Simulation summary

AgAs4Ba2Cu2Li [P-4m2, tetragonal] was studied in MS0 (remark: doubtful: it includes the strain energy of another functional's geometry), where its ΔH_mix relative to BaAgCuAs2 (P4/nmm) and BaLiCuAs2 (P4/nmm) equals -16.55 meV per atom.